KCsBrI in P4mm (ε_biax = +2% in the (100) plane, all other strains zero) was studied in HSE06@PBE, where its computed E_g (direct) equals 4.942 eV. ZrHfAl4C5 in R3m ((0001) biaxial strain, ε = +1.2%) was studied in DFT (PBEsol), where its lattice parameter a equals 3.361 Å, its c equals 40.54 Å, its crystallographic density D_x equals 5.498 g/cc, its nearest-neighbor distance averaged over all atoms equals 2.090 Å, its min. Zr–1NN distance equals 2.362 Å and its maximum first-shell bond length around zirconium equals 2.377 Å.